{"formula": "YLuH2O2S2", "sg": "Pm", "xc": "HSE06", "calculated lowest direct bandgap [eV]": 4.358, "orientationally averaged effective hole mass (harmonic average) [m_0]": 0.926}